V7Cr (P-4m2) was studied in r2SCAN, where its mean density of states in a window of roughly ±0.4 eV centred on EF equals 1.175 states/eV per atom, its maximum zone-centre vibrational frequency of the computational cell equals 331.1 1/cm and its ΔE_mix vs. Pm-3n Cr and Pm-3n V equals -0.763 meV atom⁻¹.

Cu4CdMgO6 (Pmm2) was studied in HSE06 (remark: doubtful: a missing or small moment may come from starting with too little spin, or none), where its mean density of states in a window of roughly ±0.4 eV centred on EF equals 0.220 states/eV per atom.

Within HSE06, Sn4Ag4CaBa (Cmmm) is found to have a mean density of states in a window of roughly ±0.4 eV centred on EF of 0.315 states/eV per atom and an excess enthalpy over a mechanical mixture of I4/mmm BaAg2Sn2 and I4/mmm CaAg2Sn2 of 10.05 meV atom⁻¹.

Sn2Si3 (R3m) was studied in optB88-vdW, where its mean density of states in a window of roughly ±0.4 eV centred on EF equals 0.049 states/eV per atom.

Within r2SCAN, Ti3GeN2 (P6_3/mmc) is found to have a mean density of states in a window of roughly ±0.4 eV centred on EF of 0.436 states/eV per atom.

Within HISS, Fe6Al3VSi2 (Cmmm) (+1.6% uniaxial strain along [001], other dimensions held) is found to have a mean density of states in a window of roughly ±0.4 eV centred on EF of 0.275 states/eV per atom, a strain energy per atom of 4.075 meV atom⁻¹ and a uniaxial tensile stress (negative in compression) of 7.364 GPa.

Within LDA, Al6Cu2NiCoIr2 (I4mm) is found to have a mean density of states in a window of roughly ±0.4 eV centred on EF of 0.289 states/eV per atom.

Within HSE06, Ta2TiCo9 (P-3m1) is found to have a mean density of states in a window of roughly ±0.4 eV centred on EF of 0.262 states/eV per atom and a maximum zone-centre vibrational frequency of the computational cell of 322.6 1/cm.

Pd2NiTi3Ge3 (Amm2) was studied in LDA, where its mean density of states in a window of roughly ±0.4 eV centred on EF equals 0.659 states/eV per atom and its excess enthalpy over a mechanical mixture of P-62m TiPdGe and P-62m TiNiGe equals 1.490 meV atom⁻¹.

Bi4AuAg3Sr4 (Cm) was studied in PBEsol, where its mean density of states in a window of roughly ±0.4 eV centred on EF equals 0.088 states/eV per atom and its excess enthalpy over a mechanical mixture of P63mc SrAuBi and P63mc SrAgBi equals 0.338 meV atom⁻¹.

Nb2SeS3 (P-3m1) was studied in GFN1-xTB (tight binding), where its mean density of states in a window of roughly ±0.4 eV centred on EF equals 0.946 states/eV per atom, its maximum zone-centre vibrational frequency of the computational cell equals 348.7 1/cm and its excess enthalpy over a mechanical mixture of P-3m1 NbSe2 and P-3m1 NbS2 equals -49.04 meV atom⁻¹.

Ti5S2Se6Te2 (P3m1) was studied in HSE06, where its mean density of states in a window of roughly ±0.4 eV centred on EF equals 0.241 states/eV per atom.

Within r2SCAN-L, Cu2Nb (P6/mmm) is found to have a mean density of states in a window of roughly ±0.4 eV centred on EF of 0.383 states/eV per atom.

RhIr2W (Cmcm) was studied in PBEsol, where its mean density of states in a window of roughly ±0.4 eV centred on EF equals 0.618 states/eV per atom, its GH equals 194.6 GPa, its Young's modulus (Voigt–Reuss–Hill average) equals 495.7 GPa, its maximum zone-centre vibrational frequency of the computational cell equals 227.9 1/cm, its excess enthalpy over a mechanical mixture of P63/mmc WIr3 and P63/mmc WRh3 equals -6.759 meV atom⁻¹ and its Poisson's ratio (Hill) equals 0.274.

HfHgLaAs3 (P2_1/m) was studied in optB88-vdW, where its mean density of states in a window of roughly ±0.4 eV centred on EF equals 0.258 states/eV per atom.

Within HSE06, Ga2ZnMgBa (F222) is found to have a mean density of states in a window of roughly ±0.4 eV centred on EF of 0.423 states/eV per atom.

Rh9Ta2Zr (P-3m1) (+2% [11-20] uniaxial strain) was studied in LDA, where its mean density of states in a window of roughly ±0.4 eV centred on EF equals 0.728 states/eV per atom.

Au4PdSr (Amm2) was studied in WC, where its mean density of states in a window of roughly ±0.4 eV centred on EF equals 0.271 states/eV per atom.

Within LDA, RuIrNi2Si8 (P4/mmm) is found to have a mean density of states in a window of roughly ±0.4 eV centred on EF of 0.277 states/eV per atom.

Within r2SCAN, TiGe (Cmcm) is found to have a mean density of states in a window of roughly ±0.4 eV centred on EF of 0.470 states/eV per atom and a maximum zone-centre vibrational frequency of the computational cell of 308.0 1/cm.

TiZrN2 (C2/m) was studied in r2SCAN, where its mean density of states in a window of roughly ±0.4 eV centred on EF equals 0.389 states/eV per atom and its maximum zone-centre vibrational frequency of the computational cell equals 535.4 1/cm.

Ru9MoNb2 (P-3m1) was studied in SCAN, where its mean density of states in a window of roughly ±0.4 eV centred on EF equals 1.000 states/eV per atom.

BiZn2BaP (F222) was studied in OFR2, where its mean density of states in a window of roughly ±0.4 eV centred on EF equals 0.278 states/eV per atom.

Within HSE06, NbTaHf2Si2 (Immm) is found to have a mean density of states in a window of roughly ±0.4 eV centred on EF of 0.363 states/eV per atom.

InSb-IV (Cmcm) (-1.2% uniaxial strain along [001]) was studied in PBEsol, where its mean density of states in a window of roughly ±0.4 eV centred on EF equals 0.381 states/eV per atom, its strain energy per atom equals 0.811 meV atom⁻¹ and its uniaxial tensile stress (negative in compression) equals -0.619 GPa.

HT-TiPtGe (Pnma) was studied in MS2, where its mean density of states in a window of roughly ±0.4 eV centred on EF equals 0.425 states/eV per atom.

AlGa2N2As (P3m1) was studied in WC, where its mean density of states in a window of roughly ±0.4 eV centred on EF equals 0.142 states/eV per atom.

TaRh (P21/m) was studied in r2SCAN, where its mean density of states in a window of roughly ±0.4 eV centred on EF equals 0.666 states/eV per atom.

NiMn (Pmma) (using the MnPt cell parameters) was studied in LDA (VWN), where its mean density of states in a window of roughly ±0.4 eV centred on EF equals 0.892 states/eV per atom and its largest atomic spin magnetic moment equals 3.567 μ_B.

Nb3HfS6Te2 (P3m1) was studied in LDA, where its mean density of states in a window of roughly ±0.4 eV centred on EF equals 0.637 states/eV per atom.

BiTi2Hf2Sb (I4mm) was studied in optB88-vdW, where its mean density of states in a window of roughly ±0.4 eV centred on EF equals 0.784 states/eV per atom.

Within HSE06, Mo8NbTa (P-1) is found to have a mean density of states in a window of roughly ±0.4 eV centred on EF of 0.386 states/eV per atom and a maximum zone-centre vibrational frequency of the computational cell of 276.4 1/cm.